Computed values

| Compound | Symmetry | Case | Theory | Result |
|---|---|---|---|---|
| NaLi5Mg2V8B18F2 | P3m1 | - | r²SCAN | formation energy -0.87 eV per atom |
| cubic cesium sodium selenide (Cs₃NaSe) | Pm3̄m | - | r2SCAN+rVV10 | volume 69.0 Å³ per atom |
| orthorhombic indium aluminum phosphide (InAlP₂) | Pna2₁ | substitutional silicon on the phosphorus site (SiP) | r2SCAN, against HSE06's band edges | defect's acceptor level, above the valence-band top 0.61 eV; defect's deepest level, from the nearer band edge 0.61 eV |
| triclinic bismuth oxide (Bi₂₄O₃₇) | P1 | - | r²SCAN | volume 17.1 Å³ per atom |